| Compound | Space group | System | Method | Remark | Result |
|---|---|---|---|---|---|
| LaCuAl2Ga | I4mm | - | DFT-r2SCAN | - | volume 19.3 Å³/atom |
| Ag2TaNb5O16 | P1 | - | DFT-PBEsol | - | lowest optical phonon at the zone centre (negative if imaginary) 56.64 cm⁻¹; mean electronic relative permittivity 6.635; long-wavelength refractive index (mean over directions) 2.576 |
| KZn4Sb3 | P4/mmm | - | DFT-HSE06 | - | density of states within about 0.2 eV of the Fermi level 0.078 states/eV per atom; shear modulus (Hill average) 8.44 GPa; Young's modulus (Hill average) 22.94 GPa; elastic constant C11 61.28 GPa; elastic constant C12 16.12 GPa; elastic constant C13 13.64 GPa |
| WAlSe4 | Cmmm | - | SCAN | - | energy of formation -0.30 eV/atom |
| YScInN3 | P3m1 | - | SG4 | - | volume 12.6 Å³/atom |
| In2AlAs2Sb | I-4m2 | - | DFT-PBEsol | - | bulk modulus 55 GPa |
| molybdenum hemicarbide | Pnnm | same cell size and shape as Nb2C | DFT-r2SCAN | - | mean distance to the nearest neighbour 2.150 Å; mean distance from the Mo site to its 3 nearest neighbours 2.188 Å |
| NaLiHgSiSe4 | I-4 | - | r²SCAN+D3(BJ)-ATM | - | volume 25.6 Å³/atom |
| columbium | Fd-3m | - | rSCAN | - | density of states within about 0.2 eV of the Fermi level 0.965 states/eV per atom |
| LaCr2Si2C | P4/mmm | +0.5% [001] uniaxial strain | DFT-r2SCAN | - | volume 14.5 Å³/atom |
| ordered Sc0.25Al0.75N | P3m1 | under biaxial strain of -3% in the (0001) plane | DD-r²SCANH | - | calculated band gap 4.64 eV |
| KZn4P2As | P4/mmm | - | DFT-HSE06 | - | energy of formation -0.37 eV/atom |
| Pb4CdSe5 | R-3m | - | GW (G₀W₀@PBE) | - | calculated smallest direct gap 0.601 eV |
| Lu3GeSe2 | Immm | same cell size and shape as Sc3GeSe2 | optB86b-vdW | - | density of states within about 0.2 eV of the Fermi level 0.243 states/eV per atom |
| LiLaYC3O9F | P3m1 | - | DFT (LDA) | - | energy of formation -2.66 eV/atom |
| ZrTi2Os3 | P-3m1 | - | DFT-r2SCAN | doubtful: it includes the strain energy of another functional's geometry | energy of mixing from TiOs and ZrOs in the Pm-3m structure 53.75 meV/atom |